First-principles data

Crystal & Symmetry & System & Theory & Result & lab value \\
\hline
HfFeAl & Amm2 & - & r²SCAN & volume 16 Å3/atom & - \\
Ti2GaN & P63/mmc & - & GGA-PBEsol & shear modulus G 119 GPa; elastic modulus (E) 289 GPa & - \\
LiMgPdSn-type TiFeCoAl & - & - & r2SCAN+rVV10 & ΔH_f -0.5 eV per atom & - \\
Cu2InGaSeS3 & P1 & - & r2SCAN's bands fitted to HSE06's (with spin-orbit coupling) & E_CBM − E_VBM of the bands used (HSE06+SOC) 1.50 eV & - \\
Ba3TiO5 & I4/mcm & - & G₀W₀@r2SCAN, with spin-orbit coupling where it matters, averaged at 300 K, over all directions & average electron effective mass m_e* from G0W0 1.30 mₑ & - \\
hafnium zirconate (HfZrO4) & P2_1 & - & r²SCAN & total (electronic + ionic) dielectric constant 24 & Hf0.5Zr0.5O2 (alloy): static permittivity 61 (10 nm film, 1 kHz, zero bias, oxygen-deficient (0.1 s ozone dose), mixed orthorhombic/tetragonal, small-signal capacitance) \\
PdSe & P42/m & - & r²SCAN & theoretical density 7.68 g/cm³; energy relative to the most stable decomposition products -23 meV atom⁻¹; energy of cohesion 3.70 eV per atom; total density of states (TDOS) at E_F 0.05 per eV per atom & density 7.8 g/cm³ \\
Ba2Ag2Te3 & C2/m & - & r2SCAN+rVV10 & theoretical density 6.27 g/cm³; energy relative to the most stable decomposition products 32 meV atom⁻¹; energy of cohesion 3.84 eV per atom & - \\
RbCr3O8 & C2/m & - & r2SCAN+U & frequency of the softest optical mode at the Brillouin-zone center 56 cm⁻¹ & - \\
Hf2Nb2C3 & C2/m & - & Eliashberg theory (on r2SCAN's linear response, with PBEsol's spin-orbit correction) & γ (r2SCAN, with SOC correction if any) 6.44 mJ/(mol K²); T_c (anisotropic Eliashberg, r2SCAN, any SOC correction included) 0.0 K; λ 0.30; T_c from the isotropic Eliashberg equations using r2SCAN with any SOC correction applied 0.0 K; λ⟨ω²⟩ (r2SCAN, with any SOC correction) 609 meV²; Allen-Dynes logarithmic average frequency ω_ln (r2SCAN, any SOC correction included) 29.9 meV & - \\
CaZrGeO5 & P-1 & (110) surface & r²SCAN & E_surf 0.9 J/m² & - \\
Ca2Bi2Se5 & P-3m1 & - & r2SCAN+rVV10 & lattice thermal conductivity κ_a at room temperature from r2SCAN BTE calculations 3.18 W/m-K; phonon thermal conductivity along b at room temperature from r²SCAN Boltzmann transport calculations 3.18 W/m-K; κ_ph ∥ c (300 K, BTE, r2SCAN) 0.79 W/m-K; r2SCAN BTE mean free path Λ_50 at 50% thermal conductivity accumulation at room temperature 22.3 nm; average lattice thermal conductivity κ_L at room temperature without isotope scattering (Boltzmann transport equation, r2SCAN) 2.41 W/m-K; four-phonon scattering fraction for heat-carrying modes at room temperature from the Boltzmann transport equation with r2SCAN 7.0 % & - \\